Calculated properties

| Formula | System | Theory | Remark | Initial-state Bader charge of Ru (no core hole) [e] | Bader charge of Ru with the core hole (hole charge included) [e] |
|---|---|---|---|---|---|
| Ru(0001), with a quarter layer of O in hcp hollows (2×2) | surface Ru atom (bonded to O and 9 Ru, and to 2 Si of the adsorbate; 1.2 Å below the adsorbate-free surface's top heavy atom) beside reacted Si2H6 (split into 2 × SiH2 (on O and Ru) and 2 × H (on Ru)), coverage 0.99 per nm² | r2SCAN on r2SCAN+rVV10 geometries | other products may be lower | 0.10 | -0.20 |